DFT results

rhombohedral GeSb<sub>2</sub>Se<sub>4</sub> [R3m, no. 160], neutral V<sub>Se</sub> center (site 1 of 4), supercell size: 28 atoms, reference: pure elements / vdW-DF-cx (remark: doubtful: it includes the strain energy of another functional's geometry) / ΔE<sub>f</sub> 2.19 eV
tetragonal As<sub>2</sub>GaIn<sub>2</sub>P [P-4m2, no. 115], neutral Ga<sub>In</sub> center (next to 2 As and 2 P), supercell size: 24 atoms, reference: pure elements / SevenNet-l3i5 (machine-learned potential) / ΔE<sub>f</sub> -0.20 eV
orthorhombic boron nitride (BN) [Fmm2, no. 42], O<sub>N</sub> center, sublattice concentration 1/12 / rev-vdW-DF2 / cell length a 2.504 Å / unit-cell edge length b 6.220 Å / c 4.363 Å / average nearest-neighbor distance at the 3-coordinate dopant site 1.493 Å / atomic volume change ΔΩ/Ω<sub>0</sub> -5.016 %
cubic AgBa<sub>2</sub>Sb [Fm-3m, no. 225] / SevenNet-0 (machine-learned potential) / formation enthalpy -0.77 eV/atom
Li2GeTeO6 [R3] / DFT-PBEsol / cell volume per atom 10.5 Å3/atom
tetragonal Al<sub>2</sub>B<sub>5</sub>InN<sub>8</sub> [I-4m2, no. 119], neutral In<sub>Al</sub> center, supercell size: 32 atoms, reference: pure elements / PET-OMat-S+D3(BJ) (machine-learned potential) / ΔE<sub>f</sub> 4.93 eV
4H(b)-tantalum(IV) selenide, 2D sheet, thickness of 4 layers / rev-vdW-DF2 (remark: doubtful) / WF 5.61 eV
monoclinic AlAs<sub>4</sub>Ga<sub>3</sub> [Cm, no. 8], (0 1 0) slab, 4.1 Å slab / PBE+D3(BJ) (remark: doubtful: it includes the strain energy of another functional's geometry) / E<sub>surf</sub> 0.65 J/m²